Computed values

InGaZnO$_4$ (P2/m), (Sn$_\text{In}$–F$_\text{i}$) defect complex, an ordered alloy by hybrid DFT (HSE06) (remark: Sn_In–F_i(0) is lower with its parts further apart; Sn_In–F_i can rearrange into a lower defect; F_i can rearrange into a lower defect) -> binding energy (positive if they attract) (Sn_In(+1) + F_i(-1) → Sn_In–F_i(0)) 0.20 eV